ZrAg2Si2(1 1 0) (I4/mmm, no. 139) by r²SCAN -> surface energy σ 0.99 J m⁻²
I3Br(0 1 2) (P-1, no. 2) by r2SCAN+rVV10 -> surface energy σ 0.14 J m⁻²
ScPtZn2 (Pmmn), (011) surface by r²SCAN -> surface energy σ 1.40 J m⁻²
Mg7SiN6(0 1 0) (Ibam, no. 72) by r²SCAN -> surface energy σ 1.66 J m⁻²